yttrium arsenide Y4As3 (I-43d) by r2SCAN+D4 -> shear modulus 38 GPa, Young's modulus 97 GPa